Computed values

α-cristobalite SiO2(101) with 4.9 single silanols per nm², band of the Hf-N stretch of NH bonded to Hf and N (mixed with the skeletal bend at NH bonded to Hf and N; one mode per cell) at the reacting site after the step O-HfCl3* + N2H4 → O-HfCl2(NHNH2)* + HCl (earlier: HfCl4 binds at O-H and loses Cl as HCl), 1.6 nm² cell; DFT-PBEsol (remark: not checked against measurements; the product may have lower forms); IR intensity per cell with the field normal to the surface 2.5 km/mol
hydroxylated α-Al2O3(0001) (15.3 bridging OH/nm²), band of the O-H stretch of hydrogen-bonded OH bonded to two Al and Hf (2 modes per cell) at the reacting site after the step O-H* + HfI4 → O-HfI3* + HI, cell area 1.4 nm²; DFT-PBEsol (remark: not checked against measurements; the product may have lower forms); IR intensity per cell with the field normal to the surface 16 km/mol
NH2/H-terminated Si(100)-(2×1) (one of each per dimer, all NH2 on the same side of the dimer row), band of the symmetric N-H stretch of NH2 bonded to Si (3 modes per cell) at the reacting site before the step N-H* + SiMe3(NMe2) → N-SiMe3* + HNMe2, cell area 1.2 nm²; r2SCAN+rVV10 (remark: not checked against measurements; this method's intensities are noisy on Si and Ge, and weak ones by twofold or more); IR intensity per cell with the field normal to the surface 11 km/mol
hydroxylated m-HfO2(-111) (2.3 terminal OH and 2.3 μ-OH per nm²), band of the skeletal bend at C bonded to two C and N (mixed with the Hf-N stretch of NH bonded to C and Hf; skeletal bend at Hf bonded to N and six O; the 4th highest in wavenumber of 4 such; one mode per cell) at the reacting site after the step OH* + aniline → NHPh* + H2O, cell area 1.3 nm²; r2SCAN+rVV10 (remark: not checked against measurements; the product may have lower forms; less sure, as it couples to atoms that were held); IR intensity per cell with the field normal to the surface 7.9 km/mol